Calculated properties

An O atom (bonded to 3 Ga; 2.46 Å from the defect) at an O vacancy (charge 0; the missing O was bonded to 3 Ga; nearest metals Ga at 1.5 Å, Ga at 1.7 Å, Ga at 2.9 Å, Ga at 3.0 Å and Zn at 3.5 Å) in amorphous Ga-Zn-O with Ga:Zn = 5:1 was studied in HSE06 on r2SCAN geometries (remark: such values missed their lab check; a learned potential made the glass), where its NQCC C_Q for ¹⁷O equals 6.01 MHz. An O atom (bonded to 2 In, 1 Ga and 1 Zn; 3.32 Å from the defect) at interstitial H (charge -1; as a hydroxyl; nearest metals In at 2.3 Å, Ga at 2.5 Å, Ga at 2.6 Å, Ga at 2.7 Å and Zn at 3.0 Å) in amorphous In-Ga-Zn-O (In:Ga:Zn = 2:3:1) was studied in r²SCAN (remark: such values missed their lab check; a learned potential made the glass; metals trap two of the electrons, and in HSE06 such forms are almost never as stable as charge +1; includes a lasting rearrangement of the glass), where its NQCC C_Q for ¹⁷O equals 3.65 MHz and its quadrupole asymmetry parameter η equals 0.44. Within r²SCAN, an O atom (bonded to 1 In and 2 Ga; 3.83 Å from the defect) at interstitial H (charge -1; as a hydroxyl; nearest metals Ga at 2.2 Å, Ga at 2.3 Å, Ga at 2.3 Å, Ga at 2.6 Å and Ga at 2.7 Å) in amorphous In-Ga oxide (In:Ga = 1:5) (remark: such values missed their lab check; a learned potential made the glass; metals trap two of the electrons, and in HSE06 such forms are almost never as stable as charge +1; includes a lasting rearrangement of the glass) is found to have a NQCC C_Q for ¹⁷O of 5.63 MHz and a quadrupole asymmetry parameter η of 0.67. An O atom (bonded to 2 In and 2 Zn; 3.61 Å from the defect) at interstitial H (charge -1; as H on metal; nearest metals Zn at 1.6 Å, Zn at 1.7 Å, In at 3.3 Å, Zn at 3.5 Å and In at 3.6 Å) in amorphous In-Zn-O with In:Zn = 1:1 was studied in LAK on r2SCAN geometries (remark: such values missed their lab check; a learned potential made the glass; usually not the lowest form at this charge), where its NQCC C_Q for ¹⁷O equals -2.72 MHz. An O atom (bonded to 1 In, 1 Ga and 1 Zn; 3.18 Å from the defect) at interstitial H (charge +1; as a hydroxyl; nearest metals Zn at 2.4 Å, In at 2.7 Å, In at 2.7 Å, Zn at 2.9 Å and Zn at 3.0 Å) in amorphous In-Ga-Zn oxide (In:Ga:Zn = 2:1:3) was studied in r²SCAN (remark: such values missed their lab check; a learned potential made the glass), where its NQCC C_Q for ¹⁷O equals 4.44 MHz and its quadrupole asymmetry parameter η equals 0.81. Within LAK on r2SCAN geometries, an O atom (bonded to 2 Ga and 1 Zn; 3.71 Å from the defect) at an O vacancy holding two H (charge 0; as two H on metals; the missing O was bonded to 2 Ga and 1 Zn; nearest metals Ga at 1.8 Å, Ga at 1.9 Å, Zn at 2.4 Å, Zn at 2.6 Å and Ga at 3.4 Å) in amorphous Ga-Zn-O with Ga:Zn = 1:1 (remark: such values missed their lab check; a learned potential made the glass; includes a lasting rearrangement of the glass) is found to have a NQCC C_Q for ¹⁷O of 5.31 MHz. Within r²SCAN, an O atom (bonded to 3 In and 1 Ga; 3.56 Å from the defect) at two interstitial H from a split H2 (charge 0; as one H on metal and a hydroxyl; the metals nearest to either H are In at 1.8 Å, Ga at 2.6 Å, In at 2.7 Å, In at 2.7 Å and In at 2.8 Å) in amorphous In-Ga-O with In:Ga = 2:1 (remark: such values missed their lab check; a learned potential made the glass; the sign means little, as η is near 1) is found to have a NQCC C_Q for ¹⁷O of 1.49 MHz and a quadrupole asymmetry parameter η of 0.98. Within r²SCAN, an O atom (bonded to 1 In, 2 Ga and 1 Zn at 1.88 to 2.18 Å) in amorphous In-Ga-Zn-O (In:Ga:Zn = 1:2:1) (defect-free, quenched sample 8) (remark: such values missed their lab check; a learned potential made the glass) is found to have a NQCC C_Q for ¹⁷O of 3.67 MHz and a quadrupole asymmetry parameter η of 0.41.